First-principles data

TiV2H6 (space group I4/mmm), element: H
functional: PBEsol, harmonic
PBEsol frequency of the lowest zone-center optical mode (imaginary given as negative): 189 cm-1
highest Γ-point phonon frequency without LO-TO splitting (PBEsol): 1435 cm-1
PBEsol frequency of the softest cell-doubling mode (negative values denote imaginary modes): 99 cm-1
PBEsol frequency of the most unstable phonon mode (negative, or 0 if no mode is unstable): 0 cm-1
highest phonon frequency calculated with PBEsol: 1462 cm-1
PBEsol mean phonon frequency ⟨ω⟩: 959 cm-1